| crystal | symmetry | functional | result |
|---|---|---|---|
| CdZn4S5 | R3m | PET-MAD-S 1.6 (machine-learned potential) | K_0 71 GPa |
| HfC | P6_3mc, hexagonal | PET-OMat-S (machine-learned potential) | V/N 16 A^3/atom |